Calculated properties

[GW (G₀W₀@r²SCAN)] Ag2HgCl2Br2 in C2, sheared by +3.38% between the [001] and [010] axes: calculated band gap = 3.0 eV
[N12] HfNbSn in I4/mmm: calculated band gap = 0.0 eV
[vdW-DF2] Sr2Pd2FeRuGe4 in C222: calculated band gap = 0.0 eV
[DD-r²SCANH] Ra2AsI in R-3m, -1% uniaxial strain along [11-20]: calculated band gap = 2.4 eV